Computed values

At the DFT-r2SCAN level, Zn2CdS3 (P3m1, #156) (-1.2% uniaxial strain along [1-100]) shows a V/N of 21.3 Å³ per atom.
At the MACE-MPA-0 (machine-learned potential) level, HfCa2O4 (Pbam, #55) shows a V/N of 13.4 Å³ per atom.
According to revPBE, KAuCl2 (Amm2) has a V/N of 28.3 Å³ per atom.
At the PET-OMat-S+D3(BJ) (machine-learned potential) level, SnCl4 (P2/c, #13) shows a V/N of 27.3 Å³ per atom.
At the MACE-MPA-0 (machine-learned potential) level, Ni2Pt3Co2Mn (P4mm, #99) shows a V/N of 13.1 Å³ per atom.
At the DFT (LDA) level, SnPb (R-3m, #166) (-3% biaxial strain in the (10-10) plane) shows a V/N of 27.0 Å³ per atom.
According to r2SCAN+D3(BJ), Pt3Se2Te4 (C2/m, #12) (C2/m order with 44% unlike pairs) has a V/N of 23.5 Å³ per atom.
According to DFT-PBE, In2Sc2YN5 (R3m, #160) has a V/N of 12.7 Å³ per atom.